First-principles data

[r2SCAN] Pd3AgSb8 [R-3]: reflectivity (450 nm) = 65 %, reflectivity (550 nm) = 63 %, reflectivity (633 nm) = 62 %, reflectivity (650 nm) = 62 %
[r2SCAN] ScMgZrCu [P4mm]: reflectivity (450 nm) = 61 %, reflectivity (550 nm) = 59 %, reflectivity (633 nm) = 64 %, reflectivity (650 nm) = 65 %
[r2SCAN] Y2Zn5Ga [Cmcm]: reflectivity (450 nm) = 48 %, reflectivity (550 nm) = 50 %, reflectivity (633 nm) = 59 %, reflectivity (650 nm) = 60 %
[r2SCAN] CaMgZn [Pbcm, orthorhombic]: reflectivity (450 nm) = 74 %, reflectivity (550 nm) = 76 %, reflectivity (633 nm) = 75 %, reflectivity (650 nm) = 76 %
[r2SCAN] As₂MgPd₆ [C2/m, monoclinic]: reflectivity (450 nm) = 46 %, reflectivity (550 nm) = 49 %, reflectivity (633 nm) = 54 %, reflectivity (650 nm) = 56 %
[r2SCAN] Pd8SnBi2 [Immm]: reflectivity (450 nm) = 55 %, reflectivity (550 nm) = 59 %, reflectivity (633 nm) = 62 %, reflectivity (650 nm) = 62 %
[r2SCAN] Mg5Pd4Zn4 [I4/m]: reflectivity (450 nm) = 69 %, reflectivity (550 nm) = 69 %, reflectivity (633 nm) = 78 %, reflectivity (650 nm) = 79 %
[r2SCAN] GeMg₂Rh [P6₃/mmc, hexagonal]: reflectivity (450 nm) = 49 %, reflectivity (550 nm) = 57 %, reflectivity (633 nm) = 56 %, reflectivity (650 nm) = 55 %